{"formula": "Ti₂Ga₃", "sg": "#83", "case": "(310) facet", "xc": "DFT (r2SCAN)", "E_surf [J/m^2]": 1.61}
{"formula": "Ta₃W₂Mo₄", "sg": "#164", "xc": "r²SCAN+rVV10", "volume per atom [Å³ per atom]": 16.2}
{"formula": "InAlO₂", "sg": "#166", "case": "fluorine at an interstitial site", "xc": "DFT (r2SCAN)", "remark": "with one O atom pushed out of its site", "ΔV_rel(F_i) [Å3]": 17.9}
{"formula": "CrTe₅", "sg": "#10", "xc": "r²SCAN+rVV10", "volume per atom [Å³ per atom]": 29.2}
{"formula": "TbTi₄N₆", "sg": "#12", "xc": "DFT (r2SCAN)", "shear modulus of elasticity [GPa]": 134, "Young's modulus [GPa]": 332}
{"formula": "TiV₈W₃", "sg": "#156", "case": "(10-12) facet", "xc": "DFT (r2SCAN)", "E_surf [J/m^2]": 3.13}
{"formula": "CaPtCu4", "sg": "Cmmm", "case": "(001) surface, slab: large", "xc": "RPBE", "ΔE_O (RPBE) [eV]": -0.235}
{"formula": "MgZnNiTi₃O₉", "sg": "#143", "case": "(0001) facet", "xc": "the study of adsorption in HSE06+D4 (starting from r²SCAN's structures)", "remark": "on one of two sides that nearly tie", "energy change on hydrogen adsorption using the HSE06 hybrid functional with Grimme's D4 dispersion [eV]": 0.69}
{"formula": "Ga₂GeSe", "sg": "#122", "case": "temperature: 300, doping: 20", "xc": "r²SCAN with spin-orbit coupling", "n-type conductivity mass at room temperature and a doping level of 10²⁰ cm⁻³ [m_0]": 0.17, "peak thermoelectric power factor (PF) for electrons at room temperature with a constant relaxation time of 10 fs [μW/(cm K²)]": 0.9, "peak thermoelectric power factor (PF) for electrons along the most favorable axis at room temperature with a constant relaxation time of 10 fs [μW/(cm K²)]": 0.9, "hole conductivity effective mass m*c (p = 10²⁰ cm⁻³, T = 300 K) [m_0]": 0.60, "maximum p-type power factor at room temperature (τ = 10 fs) [μW/(cm K²)]": 14.5, "best-axis power factor S²σ at optimal hole doping at room temperature for a relaxation time of 10 fs [μW/(cm K²)]": 15.1}
{"formula": "MgCdZn₂Te₄", "sg": "#82", "case": "(105) facet", "xc": "r²SCAN+rVV10", "remark": "may be polar", "E_surf [J/m^2]": 0.62}
{"formula": "dolomite-type CaSn(BO₃)₂", "case": "(10-17) facet", "xc": "DFT (r2SCAN)", "E_surf [J/m^2]": 1.05}
{"formula": "Ru63Rh", "sg": "Fmm2", "xc": "DFT (r2SCAN)", "volume per atom [Å³ per atom]": 13.5}